Computed values

According to vdW-DF3-opt2, trigonal I₄Mg₂PtTe₂ (P3̄m1, trigonal) has an enthalpy of formation of -0.82 eV atom⁻¹.